DFT results

Within the Boltzmann equation for a metal (r2SCAN, scaled by Ziman's formula, with PBEsol's spin-orbit correction), Hf2ZrInB4 (space group P3m1) (spin-orbit: if heavy) is found to have a ρph(77 K) from Ziman's formula (r2SCAN, with any SOC correction) of 3.07 μΩ·cm.
Within r2SCAN, of the electrons alone, at long wavelengths, barium perrhenate (BaRe2O8) (space group Fddd) is found to have a Δn of 0.057 and a refr. index of 1.735.